When Ca2Nd2FeNb3O14 (space group P2/c) is calculated with r²SCAN+U (on a learned potential's structures, which DFT didn't relax again where its forces were small, with any size correction from that potential's own relaxations) (remark: here with no correction for the supercell's size), the 3D percolation barrier for interstitial H migration is 1.1 eV.

We ran r²SCAN+U (on a learned potential's structures, which DFT didn't relax again where its forces were small, with any size correction from that potential's own relaxations) on Nd3Fe5O12 (space group Ia-3d) (ion: H, by: interstitial, directions: 3) and found that its 3D percolation barrier for interstitial H migration is 0.49 eV.

When ordered Mg0.5Zn0.5O (space group #123) (ion: H, by: interstitial, directions: 3) is calculated with r²SCAN (on a learned potential's structures, which DFT didn't relax again where its forces were small, with any size correction from that potential's own relaxations), the 3D percolation barrier for interstitial H migration is 0.49 eV.